Simulation summary

* PtYZn [Pnma, #62], (210)-oriented surface: RPBE (remark: on (210), C next to Y, H to Pt and Y) DFT-RPBE CH4 dissociation barrier starting from the gas-phase molecule 1.232 eV, RPBE transition-state energy for CH4 dissociation 1.23 eV